DFT results

kotulskite (palladium monotelluride) | LDA | electronic DOS in a window of about ±0.2 eV centered on the Fermi energy: 0.495 states/eV per atom | ⟨v<sub>F</sub>⟩: 5.970 10⁵ m/s
hexagonal AsPd<sub>2</sub>Te (No. 187) | r²SCAN | electronic DOS in a window of about ±0.2 eV centered on the Fermi energy: 0.501 states/eV per atom | ⟨v<sub>F</sub>⟩: 5.860 10⁵ m/s | polarization-averaged intraband plasma energy: 5.817 eV | ab-plane unscreened plasma frequency: 5.638 eV | bare c-axis plasma frequency ω<sub>p</sub>,c: 6.160 eV | mean ρ<sub>0</sub> × λ over crystal directions: 10.95 10⁻¹⁶ Ω m²
tetragonal tungsten monophosphide (WP) (No. 109) | r²SCAN | electronic DOS in a window of about ±0.2 eV centered on the Fermi energy: 0.505 states/eV per atom | ⟨v<sub>F</sub>⟩: 4.959 10⁵ m/s | polarization-averaged intraband plasma energy: 5.079 eV | ab-plane unscreened plasma frequency: 4.937 eV | bare c-axis plasma frequency ω<sub>p</sub>,c: 5.351 eV | mean ρ<sub>0</sub> × λ over crystal directions: 10.47 10⁻¹⁶ Ω m²
In3Al2P4Sb (R3m) | PBEsol | electronic DOS in a window of about ±0.2 eV centered on the Fermi energy: 0.081 states/eV per atom